DFT results

Formula  System  Method  Remark  Nuclear quadrupole coupling constant (NQCC) of gallium-69 [MHz]  Atomic spin population (Voronoi partitioning) [electrons]
GaN  germanium at the gallium position neighboring a fluorine interstitial defect, charge +1, spin 1/2, about C1 symmetry, nucleus: Ga with 4 N at 1.94 to 2.00 Å, 1.94 Å from the atom with the most spin  r2SCAN on HSE06 geometries  this charge is never the stable one  -17.7  -0.008